Simulation summary

Q: What does r2SCAN give for a Zn atom (bonded to 4 O; 3.94 Å from the defect) at an O vacancy (charge +2; the missing O was bonded to 1 In, 1 Ga and 2 Zn; nearest metals In at 2.2 Å, Ga at 2.4 Å, Zn at 2.4 Å, Zn at 2.5 Å and In at 3.6 Å) in a-InGaZnO$_{4}$ obtained at a quenching rate of 270 K ps⁻¹ (remark: not checked against measurements; a learned potential made the glass; without the cell's charged background, about 0.2 eV higher per unit of positive charge; with the core hole its sign may differ)?
A: The Zn 1s binding energy shift in the initial-state approximation, relative to the Zn mean in the pristine film is 0.27 eV and the initial-state zinc 1s core-electron binding energy minus that of the same atom without the defect is 0.10 eV.

Q: What does r2SCAN give for a Zn atom (bonded to 4 O; to 5 O without the defect; 3.52 Å from the defect) at interstitial H (charge +1; as a hydroxyl; nearest metals In at 2.6 Å, In at 2.7 Å, Zn at 2.9 Å, In at 3.2 Å and In at 3.3 Å) in amorphous In-Ga-Zn oxide (In:Ga:Zn = 4:2:3) (remark: not checked against measurements; a learned potential made the glass; without the cell's charged background, about 0.2 eV higher per unit of positive charge; with the core hole its sign may differ)?
A: The Zn 1s binding energy shift in the initial-state approximation, relative to the Zn mean in the pristine film is -0.06 eV and the initial-state zinc 1s core-electron binding energy minus that of the same atom without the defect is 0.15 eV.

Q: What does r2SCAN give for a Zn atom (bonded to 4 O; 3.47 Å from the defect) at an O vacancy (charge +2; the missing O was bonded to 1 Ga and 2 Zn; nearest metals Zn at 2.4 Å, Zn at 2.5 Å, Ga at 2.7 Å, In at 2.9 Å and Ga at 3.4 Å) in amorphous In-Ga-Zn oxide (In:Ga:Zn = 5:1:3) (remark: not checked against measurements; a learned potential made the glass; without the cell's charged background, about 0.2 eV higher per unit of positive charge; with the core hole its sign may differ)?
A: The Zn 1s binding energy shift in the initial-state approximation, relative to the Zn mean in the pristine film is 0.59 eV and the initial-state zinc 1s core-electron binding energy minus that of the same atom without the defect is 0.04 eV.

Q: What does r2SCAN give for a Zn atom (bonded to 4 O; to 5 O without the defect; 2.43 Å from the defect) at an O vacancy (charge +2; the missing O was bonded to 3 In and 2 Zn; nearest metals Zn at 2.2 Å, In at 2.4 Å, In at 2.4 Å, Zn at 2.4 Å and In at 2.6 Å) in non-crystalline In-Zn oxide of metal composition In:Zn = 1:2 (remark: not checked against measurements; a learned potential made the glass; without the cell's charged background, about 0.2 eV higher per unit of positive charge; with the core hole its sign may differ)?
A: The Zn 1s binding energy shift in the initial-state approximation, relative to the Zn mean in the pristine film is 0.13 eV and the initial-state zinc 1s core-electron binding energy minus that of the same atom without the defect is 0.24 eV.